When Ba<sub>4</sub>TiTa<sub>3</sub>O<sub>12</sub> in P4/mmm is calculated with r²SCAN, the magnetic moment is 0.03 μB/atom.